DFT results

| crystal | case | method | remark | result |
|---|---|---|---|---|
| a-Si3N4 with 4.3 NH2/nm² and 4.3 NH/nm² | surface N atom (bonded to 2 H and Si, and to Ti of the adsorbate; donating 2 H bonds to N; 0.8 Å below the adsorbate-free surface's top heavy atom) beside intact adsorbed Ti(NMe2)4, surface concentration Γ = 0.86 nm⁻² | r2SCAN+rVV10 | one small patch, and a learned potential made the glass; the surface is metastable, as it has a lower form; partly dissociated, with a bond stretched by over 18%; a bond of the surface opens | d_min(N–H) 1.02 Å; max. N-H bond distance 1.04 Å; nitrogen–silicon bond length 1.75 Å; r(N_surf–Ti_ads) 2.30 Å; shortest donated H-bond distance d(H···N) 1.81 Å |
| bare amorphous InGaZnO4 substrate | N atom (bonded to 2 H and C, and to Zn of the surface; donating an H bond to O) of intact adsorbed aniline, surface concentration Γ = 0.86 nm⁻² | r2SCAN+rVV10 | one small patch, and a learned potential made the glass | d_min(N–H) 1.02 Å; max. N-H bond distance 1.03 Å; nitrogen–carbon bond length 1.43 Å; bond length between adsorbate N and surface Zn 2.08 Å; H···O distance as donor D in D–H···O 2.06 Å; vertical distance above the highest heavy atom of the adsorbate-free surface 0.4 Å |
| AlN(0001) with its top Al layer fully capped by NH2 and NH3 in a 3:1 ratio | surface N atom (bonded to 2 H and Al; accepting 3 H bonds from N, donating an H bond to N; level with the adsorbate-free surface's top heavy atom) beside reacted HF (split into F (on Al) and H (on N)), surface concentration Γ = 1.00 nm⁻² | r2SCAN+rVV10 | the slab has an unscreened polarization field; other products may be lower | d_min(N–H) 1.01 Å; max. N-H bond distance 1.02 Å; nitrogen–aluminum bond length 1.85 Å; H···N distance as donor D in D–H···N 2.23 Å; shortest accepted hydrogen-bond distance r(H···A) with N as donor 2.07 Å |
| α-cristobalite SiO2(101) with 4.9 single silanols per nm² | N atom (in H4NSi; bonded to 2 H and Si; accepting an H bond from O) of the adsorbed product of the step O-SiH2(NEt2)* + NH3 → O-SiH2(NH2)* + HNEt2 (earlier: SiH2(NEt2)2 binds at O-H and loses NEt2 as HNEt2), coverage 0.61 per nm² | r2SCAN+rVV10 | the product may have lower forms | d_min(N–H) 1.01 Å; max. N-H bond distance 1.02 Å; nitrogen–silicon bond length 1.74 Å; hydrogen-bond distance to the H of the donor O–H group 1.78 Å; vertical distance above the highest heavy atom of the adsorbate-free surface 1.3 Å |
| HfO2(001) (monoclinic, aminated, 3.8 bridging NH2 + 3.8 bridging OH per nm²) | N atom (bonded to 2 H and C, and to Hf of the surface; donating an H bond to O) of intact adsorbed aniline, surface concentration Γ = 0.95 nm⁻² | r2SCAN+rVV10 | the surface is metastable, as it has a lower form | d_min(N–H) 1.01 Å; max. N-H bond distance 1.02 Å; nitrogen–carbon bond length 1.42 Å; bond length between adsorbate N and surface Hf 2.56 Å; H···O distance as donor D in D–H···O 2.05 Å; vertical distance above the highest heavy atom of the adsorbate-free surface 1.1 Å |
| O-terminated TiN(111) (1 ML of O on the sites of the next N layer, with H on one third of the O atoms) | N atom (bonded to 2 H and 2 C) of intact adsorbed HNMe2, surface concentration Γ = 1.08 nm⁻² | r2SCAN+rVV10 | an idealized termination; at best metastable, as a reacted form is lower | d_min(N–H) 1.01 Å; max. N-H bond distance 1.31 Å; nitrogen–carbon bond length 1.47 Å; vertical distance above the highest heavy atom of the adsorbate-free surface 2.4 Å |